Q: What does r²SCAN-D4//ωB97X-D3(BJ) give for the gas-phase dissociative electron attachment e⁻ + InMe2(CH2Ph) → InMe(CH2Ph)⁻ + CH3 (remark: not checked against measurements)?
A: The thermochemical threshold E_th(0 K) is 0.75 eV.

Q: What does PBE0-D3(BJ)//ωB97X-D3(BJ) give for the reaction Zr(OH)(g) + e⁻ → Zr⁺(g) + OH⁻(g) + e⁻ (remark: not checked against measurements; an atom's spin-orbit lowering may be too small)?
A: The thermochemical threshold E_th(0 K) is 9.89 eV.

Q: What does B2GP-PLYP-D3(BJ)//ωB97X-D3(BJ) give for ion-pair production in the gas phase (e + CoClBr → CoCl⁺ + Br⁻ + e) (remark: not checked against measurements)?
A: The thermochemical threshold E_th(0 K) is 9.06 eV.

Task: estimate the ωB97M-V//ωB97X-D3(BJ) result for the gas-phase ion-pair formation e⁻ + TiF3(NH3) → TiF3⁻ + NH3⁺ + e⁻ (remark: not checked against measurements).
Answer: thermochemical threshold E_th(0 K) 10.07 eV

Task: estimate the ωB97M-V//ωB97X-D3(BJ) result for the gas-phase ion-pair formation e⁻ + Ir(Me-amd)2 → Ir(Me-amd)⁺ + Me-amd⁻ + e⁻ (Me-amd: N,N'-dimethylacetamidinato) (remark: not checked against measurements).
Answer: thermochemical threshold E_th(0 K) 9.33 eV

Q: What does r²SCAN-D4//ωB97X-D3(BJ) give for the gas-phase dissociative electron attachment e⁻ + Ti(vinyl)(OMe)3 → Ti(OMe)3⁻ + C2H3 (remark: not checked against measurements)?
A: The thermochemical threshold E_th(0 K) is 2.82 eV.

Q: What does r²SCAN-D4//ωB97X-D3(BJ) give for the gas-phase dissociative ionization e⁻ + V(CF3)Cl3 → VCl3 + CF3⁺ + 2 e⁻ (remark: not checked against measurements)?
A: The thermochemical threshold E_th(0 K) is 10.93 eV.

Q: What does PBE0-D3(BJ)//ωB97X-D3(BJ) give for the gas-phase ion-pair formation e⁻ + GaMe2(tBu) → GaMe2⁻ + tBu⁺ + e⁻ (remark: not checked against measurements)?
A: The thermochemical threshold E_th(0 K) is 8.41 eV.